Compound, Case, Functional, Remark, Result
a-In–Ga–Zn–O with cation ratio In:Ga:Zn = 1:4:1, "O atom (neighbours Ga at 1.85 Å (which has 5 O), Ga at 1.86 Å (4 O), Zn at 2.05 Å (5 O), Ga at 2.07 Å (6 O)), quenched sample no. 7, free of defects, convolved with a 1 eV broadening function, energies calibrated on the observed peak of ZnO", LAK with a full core hole on r²SCAN geometries, such values missed their lab check; a learned potential made the glass, oxygen K-edge photoabsorption onset (defined by σ reaching 0.25 Mb) 533.26 eV; O K-edge XAS centroid (528–548 eV) 539.46 eV; O K-edge XAS peak position (1st of 4 peaks) 535.0 eV; O K-edge XAS peak position (peak 2 of 4) 541.3 eV; position of the 3rd of 4 oxygen K-edge X-ray absorption peaks 543.7 eV; energy position of peak 4 of 4 in the O K-edge X-ray absorption near-edge structure 547.3 eV
InGaZnO4 quenched into the amorphous state at 3 K ps⁻¹, "O atom (neighbours In at 2.06 Å (which has 5 O), Zn at 2.07 Å (5 O), In at 2.19 Å (6 O), In at 2.55 Å (6 O)), quenched sample no. 6, free of defects, convolved with a 1 eV broadening function, energies calibrated on the observed peak of ZnO", r²SCAN with a full core hole, such values missed their lab check; a learned potential made the glass, oxygen K-edge photoabsorption onset (defined by σ reaching 0.25 Mb) 531.44 eV; O K-edge XAS centroid (528–548 eV) 538.23 eV; O K-edge XAS peak position (1st of 4 peaks) 534.4 eV; O K-edge XAS peak position (peak 2 of 4) 536.8 eV; position of the 3rd of 4 oxygen K-edge X-ray absorption peaks 543.0 eV; energy position of peak 4 of 4 in the O K-edge X-ray absorption near-edge structure 544.7 eV
"indium zinc oxide (amorphous, 1 In per 2 Zn)", "O atom (neighbours Zn at 1.86 Å (which has 4 O), Zn at 1.90 Å (4 O), Zn at 1.90 Å (4 O)), quenched sample no. 6, free of defects, convolved with a 1 eV broadening function, energies calibrated on the observed peak of ZnO", r²SCAN with a full core hole, such values missed their lab check; a learned potential made the glass, oxygen K-edge photoabsorption onset (defined by σ reaching 0.25 Mb) 531.59 eV; O K-edge XAS centroid (528–548 eV) 538.51 eV; O K-edge XAS peak position (1st of 3 peaks) 535.1 eV; O K-edge XAS peak position (peak 2 of 3) 537.2 eV; position of the 3rd of 3 oxygen K-edge X-ray absorption peaks 539.7 eV
a-In–Ga–Zn–O with cation ratio In:Ga:Zn = 2:3:1, "O atom (neighbours Ga at 1.94 Å (which has 5 O), Ga at 2.06 Å (5 O), In at 2.23 Å (5 O), In at 2.37 Å (6 O)), quenched sample no. 8, free of defects, convolved with a 1 eV broadening function, energies calibrated on the observed peak of ZnO", r²SCAN with a full core hole, such values missed their lab check; a learned potential made the glass, oxygen K-edge photoabsorption onset (defined by σ reaching 0.25 Mb) 532.12 eV; O K-edge XAS centroid (528–548 eV) 538.50 eV; O K-edge XAS peak position (1st of 4 peaks) 533.9 eV; O K-edge XAS peak position (peak 2 of 4) 536.5 eV; position of the 3rd of 4 oxygen K-edge X-ray absorption peaks 540.6 eV; energy position of peak 4 of 4 in the O K-edge X-ray absorption near-edge structure 544.7 eV
amorphous Ga-Zn oxide (Ga:Zn = 1:1), "O atom (neighbours Ga at 1.79 Å (which has 4 O), Ga at 1.81 Å (5 O), Zn at 2.03 Å (4 O)), defect-free, quenched sample 3, 1 eV broadening, energy scale calibrated to ZnO's measured peak", r²SCAN with a full core hole, such values missed their lab check; a learned potential made the glass, oxygen K-edge photoabsorption onset (defined by σ reaching 0.25 Mb) 532.54 eV; O K-edge XAS centroid (528–548 eV) 539.20 eV; O K-edge XAS peak position (1st of 2 peaks) 537.7 eV; O K-edge XAS peak position (peak 2 of 2) 542.2 eV
"gallium zinc oxide (amorphous, 5 Ga per 1 Zn)", "O atom (neighbours Ga at 1.78 Å (which has 4 O), Ga at 1.87 Å (5 O), Ga at 2.09 Å (6 O)), quenched sample no. 7, free of defects, convolved with a 1 eV broadening function, energies calibrated on the observed peak of ZnO", r²SCAN with half a core hole, such values missed their lab check; a learned potential made the glass, oxygen K-edge photoabsorption onset (defined by σ reaching 0.25 Mb) 532.79 eV; O K-edge XAS centroid (528–548 eV) 539.46 eV; O K-edge XAS peak position (1st of 2 peaks) 535.4 eV; O K-edge XAS peak position (peak 2 of 2) 541.7 eV
amorphous In-Ga oxide (In:Ga = 2:1), "O atom (neighbours In at 2.02 Å (which has 5 O), In at 2.04 Å (5 O), In at 2.14 Å (6 O)), defect-free, quenched sample 6, 1 eV broadening, energy scale calibrated to ZnO's measured peak", r²SCAN with half a core hole, such values missed their lab check; a learned potential made the glass, oxygen K-edge photoabsorption onset (defined by σ reaching 0.25 Mb) 531.24 eV; O K-edge XAS centroid (528–548 eV) 538.53 eV; O K-edge XAS peak position (1st of 2 peaks) 533.0 eV; O K-edge XAS peak position (peak 2 of 2) 538.6 eV
"indium gallium oxide (amorphous, 1 In per 2 Ga)", "O atom (neighbours Ga at 1.88 Å (which has 5 O), In at 2.16 Å (5 O), In at 2.20 Å (5 O), Ga at 2.20 Å (5 O); 1.39 Å from the defect) at an O vacancy (charge 0; the missing O was bonded to 2 In and 2 Ga; nearest metals In at 1.8 Å, Ga at 2.1 Å, Ga at 2.1 Å, In at 2.6 Å and Ga at 3.3 Å), spectral broadening 1 eV, measured ZnO peak used as the energy calibration standard", r²SCAN with half a core hole, such values missed their lab check; a learned potential made the glass, oxygen K-edge photoabsorption onset (defined by σ reaching 0.25 Mb) 531.92 eV; O K-edge XAS centroid (528–548 eV) 538.57 eV; O K-edge XAS peak position (1st of 2 peaks) 534.9 eV; O K-edge XAS peak position (peak 2 of 2) 539.8 eV